Calculated properties

Q: What does r2SCAN with HSE06 band edges give for a neodymium substitutional on calcium (NdCa) in Ca4AsPO (I4mm, tetragonal) (site 2a at 0 0 0.35, in the growth that favours it most)?
A: The energy of defect formation with the Fermi level at the gap centre is -0.12 eV.

Task: estimate the r2SCAN with HSE06 band edges result for S vacancy in Ag2HgGeSeS3 (Cm) (site 4b at 0.37 0.28 0.25) (remark: further charges may be stable).
Answer: zero-phonon transition energy for hole capture by the q = +1 defect 0.88 eV, Franck–Condon shift for hole capture at charge +1 0.46 eV, average phonon energy ⟨ħω⟩ for hole trapping at a defect of charge +1 15 meV, lower-bound Huang-Rhys factor for capture of a hole by the defect with charge +1 30.3, crossing-point barrier for nonradiative multiphonon hole capture by the center in charge state +1 0.09 eV and free-to-bound emission peak (radiative hole capture, initial q = +1) 0.41 eV